gas-phase dissociation CMe2⁺ → CMe⁺ + CH3; ωB97M-V//ωB97X-D3(BJ) (remark: not checked against measurements); reaction energy for dissociation at 0 K 4.37 eV
dissociation of Sb(SH)3⁺ into Sb(SH)2 and SH⁺ in the gas phase; ωB97M-V//ωB97X-D3(BJ) (remark: not checked against measurements); reaction energy for dissociation at 0 K 4.17 eV
removal of one neutral hydrogen atom from a free, rearranged SbH2F⁺ ion to leave SbHF⁺; ωB97M-V//ωB97X-D3(BJ) (remark: not checked against measurements); reaction energy for dissociation at 0 K 2.06 eV
gas-phase dissociation Rh(EtCp)(cod)⁺ → Rh(cod) + EtCp⁺, cod: 1,5-cyclooctadiene; ωB97M-V//ωB97X-D3(BJ) (remark: not checked against measurements; a ground state's spin is unsure); reaction energy for dissociation at 0 K 5.51 eV
gas-phase dissociation Mo(NtBu)2Cl2⁺ → Mo(NtBu)Cl2⁺ + NtBu; ωB97M-V//ωB97X-D3(BJ) (remark: not checked against measurements; the double hybrid and the other functionals disagree); reaction energy for dissociation at 0 K 3.93 eV
gas-phase dissociation FeCpH⁺ (rearranged) → FeH + Cp⁺; ωB97M-V//ωB97X-D3(BJ) (remark: not checked against measurements; unsure, as CCSD(T) disagrees); reaction energy for dissociation at 0 K 4.24 eV
the gas-phase dissociation ZnH(NH2)⁺ → Zn(NH2) + H⁺; ωB97M-V//ωB97X-D3(BJ) (remark: not checked against measurements); reaction energy for dissociation at 0 K 8.02 eV
the gas-phase dissociation AlH3(PMe3)⁺ (in loosely held pieces) → AlH3 + PMe3⁺; ωB97M-V//ωB97X-D3(BJ) (remark: not checked against measurements); reaction energy for dissociation at 0 K 1.00 eV
the gas-phase dissociation Fe(OH)2⁺ → Fe(OH) + OH⁺; ωB97M-V//ωB97X-D3(BJ) (remark: not checked against measurements; a ground state's spin is unsure); reaction energy for dissociation at 0 K 8.47 eV
the gas-phase dissociation MoFCl5⁺ → MoCl5 + F⁺; ωB97M-V//ωB97X-D3(BJ) (remark: not checked against measurements); reaction energy for dissociation at 0 K 9.85 eV
NiF2⁻(g) → NiF⁻(g) + F(g); ωB97M-V//ωB97X-D3(BJ) (remark: not checked against measurements; a ground state's spin is unsure; an electronic state is unsure); reaction energy for dissociation at 0 K 5.81 eV
ZnCl2(AsH3)⁻(g) → ZnCl(AsH3)(g) + Cl⁻(g); ωB97M-V//ωB97X-D3(BJ) (remark: not checked against measurements); reaction energy for dissociation at 0 K 1.85 eV
the gas-phase dissociation Fe(allyl)2⁻ → Fe(allyl) + allyl⁻; ωB97M-V//ωB97X-D3(BJ) (remark: not checked against measurements; a ground state's spin is unsure); reaction energy for dissociation at 0 K 3.13 eV
IrCl(CO)⁻ + CO dissociation channel of gas-phase IrCl(CO)2⁻; ωB97M-V//ωB97X-D3(BJ) (remark: not checked against measurements); reaction energy for dissociation at 0 K 1.12 eV
gas-phase release of a singly charged bromine cation from CHF2Br⁺ to form CHF2; ωB97M-V//ωB97X-D3(BJ) (remark: not checked against measurements); reaction energy for dissociation at 0 K 3.75 eV
gas-phase dissociation SiMeBr3⁻ → SiMeBr2 + Br⁻; ωB97M-V//ωB97X-D3(BJ) (remark: not checked against measurements); reaction energy for dissociation at 0 K 1.46 eV
reaction RuCl2(OH)⁺(g) → RuCl(OH)⁺(g) + Cl(g); ωB97M-V//ωB97X-D3(BJ) (remark: not checked against measurements); reaction energy for dissociation at 0 K 2.49 eV
gas-phase dissociation RhMeF⁻ → RhF + CH3⁻; ωB97M-V//ωB97X-D3(BJ) (remark: not checked against measurements); reaction energy for dissociation at 0 K 4.06 eV
the gas-phase dissociation GeMe2(vinyl)⁻ → GeMe2⁻ + C2H3; ωB97M-V//ωB97X-D3(BJ) (remark: not checked against measurements); reaction energy for dissociation at 0 K 3.28 eV
gas-phase dissociation Mg(iPr-amd)2⁺ → Mg(iPr-amd) + iPr-amd⁺ (rearranged), iPr-amd: N,N'-diisopropylacetamidinato; ωB97M-V//ωB97X-D3(BJ) (remark: not checked against measurements); reaction energy for dissociation at 0 K 3.39 eV
gas-phase dissociation ZrCl2(NEtMe)⁻ → ZrCl(NEtMe)⁻ + Cl; ωB97M-V//ωB97X-D3(BJ) (remark: not checked against measurements); reaction energy for dissociation at 0 K 5.39 eV
gas-phase release of a singly charged chlorine cation from SbCl2(NCO)⁺ to form SbCl(NCO); ωB97M-V//ωB97X-D3(BJ) (remark: not checked against measurements); reaction energy for dissociation at 0 K 6.12 eV
ZrCl4(NH3)⁻(g) → ZrCl3(NH3)(g) + Cl⁻(g); ωB97M-V//ωB97X-D3(BJ) (remark: not checked against measurements); reaction energy for dissociation at 0 K 2.51 eV
gas-phase dissociation SiHMeCl⁻ → SiMeCl⁻ + H; ωB97M-V//ωB97X-D3(BJ) (remark: not checked against measurements); reaction energy for dissociation at 0 K 3.28 eV
gas-phase release of a singly charged chlorine cation from AuCl(N2)⁺ to form Au(N2); ωB97M-V//ωB97X-D3(BJ) (remark: not checked against measurements; a ligand is only loosely held, with no true bond); reaction energy for dissociation at 0 K 6.96 eV
gas-phase dissociation CH2FCF3⁻ (much stretched) → CF3CH2 + F⁻, parent molecule: 1,1,1,2-tetrafluoroethane; ωB97M-V//ωB97X-D3(BJ) (remark: not checked against measurements; the ion is at best metastable); reaction energy for dissociation at 0 K 0.81 eV
the gas-phase dissociation SnMe2(OH)⁻ → SnMe(OH) + CH3⁻; ωB97M-V//ωB97X-D3(BJ) (remark: not checked against measurements); reaction energy for dissociation at 0 K 3.08 eV
dissociation of Fe(CO)2(NO)⁺ into Fe(CO)(NO)⁺ and CO in the gas phase; ωB97M-V//ωB97X-D3(BJ) (remark: not checked against measurements; spin-contaminated; a ground state's spin is unsure); reaction energy for dissociation at 0 K 1.12 eV
gas-phase dissociation Co(tBu-dad)⁻ → Co⁻ + tBu-dad, tBu-dad: 1,4-di-tert-butyl-1,4-diazabutadiene; ωB97M-V//ωB97X-D3(BJ) (remark: not checked against measurements; a ground state's spin is unsure); reaction energy for dissociation at 0 K 1.90 eV
gas-phase dissociation Hf(NMe2)3⁺ → Hf(NMe2)2⁺ + NMe2; ωB97M-V//ωB97X-D3(BJ) (remark: not checked against measurements); reaction energy for dissociation at 0 K 4.27 eV
TaHCl4⁻(g) → TaCl4(g) + H⁻(g); ωB97M-V//ωB97X-D3(BJ) (remark: not checked against measurements); reaction energy for dissociation at 0 K 3.93 eV
RuHF2⁻(g) → RuHF(g) + F⁻(g); ωB97M-V//ωB97X-D3(BJ) (remark: not checked against measurements; a ground state's spin is unsure); reaction energy for dissociation at 0 K 3.49 eV